First-principles data

Calculations on the gas-phase dissociation Pt(PF3)3⁺ → Pt(PF3)2 + PF3⁺ with ωB97M-V//ωB97X-D3(BJ) (remark: not checked against measurements) yield a 0 K dissociation energy of 4.36 eV.
With ωB97M-V//ωB97X-D3(BJ), we obtain for the gas-phase dissociation VCp⁻ → V⁻ + Cp (remark: not checked against measurements; unsure, as CCSD(T) disagrees; a ground state's spin is unsure) a 0 K dissociation energy of 3.33 eV.